Calculated properties

compound & symmetry & functional & result \\
\hline
Au4Bi3Sb & Pm-3m & r2SCAN+rVV10 & bandgap calculated with spin–orbit coupling (SOC) 0.00 eV \\
PbMn2SnO6 & R3 & r2SCAN+U & theoretical E_g 0.78 eV \\
Cu2As2Se5 & C2/m & r2SCAN+rVV10 & elastic modulus c44 27.5 GPa; elastic modulus c55 8.3 GPa; elastic modulus c66 9.9 GPa; elastic modulus c15 -1.9 GPa; elastic modulus c25 -0.7 GPa; elastic modulus c35 -7.8 GPa \\
RbGdMo2O8 & P-3m1 & r2SCAN shifted to the HSE06 gap & long-wavelength index of refraction 1.79; ε_∞ 3.20; refractive index at 589 nm 1.83; long-wavelength Δn 0.041; birefringence value (Δn) at λ = 589 nm 0.042; ν_d 30 \\